formula	symmetry	functional	remark	formation energy per atom [eV atom⁻¹]
AcAg2BSe4	I222	rSCAN	doubtful: it includes the strain energy of another functional's geometry	-0.85
VPd	Pmma	r²SCAN	-	-0.16